Calculated properties

At the DD-PBE0 on HSE06 geometries level, the point defect V_{P} in InP (charge 0, spin 1/2, about D2d symmetry, nucleus: P with 4 In at 2.56 Å, 6.54 Å from the atom with the most spin, mean of 8 alike) (remark: this charge is never the stable one; a mean over unlike nuclei or directions; the isotropic part lacks core polarization) shows an isotropic ³¹P hyperfine coupling constant of 17.9 MHz and a dipolar ³¹P hyperfine coupling T (A∥ = A_iso + 2T) of 2.26 MHz.